Calculated properties

Q: What does PET-MAD-S 1.6 (machine-learned potential) give for CsRbGe2Cl6 in Pm, monoclinic?
A: The lowest zone-center optical phonon frequency (negative if imaginary) is 18.74 cm-1.

Task: estimate the GGA-PBEsol result for Nb2GeO6 in P-3m1.
Answer: lowest zone-center optical phonon frequency (negative if imaginary) -91.87 cm-1

Task: estimate the r2SCAN meta-GGA result for tetragonal PbTiO3 in P4mm (+1% biaxial strain in the (001) plane).
Answer: lowest zone-center optical phonon frequency (negative if imaginary) 95.84 cm-1, ε∞ (isotropic average) 6.074 and zero-frequency electronic refractive index (directional average) 2.464
In the lab, unstrained PbTiO3 (P4mm) shows an electronic permittivity of 6.25. In the lab, unstrained PbTiO3 (tetragonal, P4mm) shows a refractive index of 2.75 (at 589 nm).

Task: estimate the GGA-PBEsol result for ZrGe2SiO8 in Cmmm.
Answer: lowest zone-center optical phonon frequency (negative if imaginary) -66.99 cm-1, ε∞ (isotropic average) 4.535 and zero-frequency electronic refractive index (directional average) 2.130

Task: estimate the GGA-PBE result for a 2D slab of WSSe (under an in-plane biaxial strain of -1.5%).
Answer: lowest zone-center optical phonon frequency (negative if imaginary) 190.2 cm-1

Task: estimate the MACE-MPA-0 (machine-learned potential) result for Pd5NiGe3 in Amm2.
Answer: lowest zone-center optical phonon frequency (negative if imaginary) 57.70 cm-1

Q: What does MACE-MPA-0+D3(BJ) (machine-learned potential) give for Ba2YNbO6 in P4/mmm?
A: The lowest zone-center optical phonon frequency (negative if imaginary) is -235.6 cm-1.

Q: What does DFT-LDA give for LaCd4 in I4/mmm, tetragonal?
A: The lowest zone-center optical phonon frequency (negative if imaginary) is 48.44 cm-1.

Q: What does DFT-LDA give for yttrium orthoaluminate (YAlO3) in R-3c, rhombohedral (uniaxially strained by -3.6% along [0001])?
A: The lowest zone-center optical phonon frequency (negative if imaginary) is 98.01 cm-1.

Q: What does RPBE give for sodium oxide (Na2O) in Pn-3m, cubic (lattice fixed to that of Ag2O)?
A: The lowest zone-center optical phonon frequency (negative if imaginary) is -75.02 cm-1.

Task: estimate the optB88-vdW result for ruthenium dioxide (RuO2) in P4_2/mnm, tetragonal (uniaxially strained by +1% along [001]).
Answer: lowest zone-center optical phonon frequency (negative if imaginary) 167.1 cm-1

Q: What does PET-OMat-S (machine-learned potential) give for Ag3Bi2AsS6 in P-3m1, trigonal?
A: The lowest zone-center optical phonon frequency (negative if imaginary) is -159.2 cm-1.

Task: estimate the GGA-PBE result for InGaY2N4 in P-42m, tetragonal.
Answer: lowest zone-center optical phonon frequency (negative if imaginary) 122.4 cm-1

Task: estimate the EAM (force field) result for TiCu in R-3m, rhombohedral (remark: doubtful: it relaxed to a cell whose proportions differ from the given one's by over 8%).
Answer: lowest zone-center optical phonon frequency (negative if imaginary) 117.2 cm-1

Q: What does GGA-PBEsol give for zircon-type scandium phosphate (uniaxially strained by -1.5% along [110])?
A: The lowest zone-center optical phonon frequency (negative if imaginary) is 117.1 cm-1, the ε∞ (isotropic average) is 3.847 and the zero-frequency electronic refractive index (directional average) is 1.962.

Q: What does MACE-MPA-0 (machine-learned potential) give for WMo4C5 in Amm2, orthorhombic?
A: The lowest zone-center optical phonon frequency (negative if imaginary) is 126.1 cm-1.